Computed values

r²SCAN+rVV10//rev-vdW-DF2 run on CH3CH2OH* dissociation to CH2CH2OH* and H* on the Ru(0001) surface with 1.9 preadsorbed EtCp ligands per nm², surface cell area 1.59 nm² (remark: the same calculation in rev-vdW-DF2 missed its lab check on clean surfaces' barriers; any barrier to entering the layer is left out) finished: transition-state level on the energy profile, with the gas-phase reactant as zero = 0.00 eV
optB88-vdW//rev-vdW-DF2 run on HCOOH* dissociation to HCOO* + H* on Cl/Mo(110) with 8.9 Cl atoms/nm², surface cell area 1.12 nm² (remark: the same calculation in rev-vdW-DF2 missed its lab check on clean surfaces' barriers; the layer rearranges into a higher form than its reference, and a lower one may exist; any barrier to entering the layer is left out) finished: transition-state level on the energy profile, with the gas-phase reactant as zero = 0.27 eV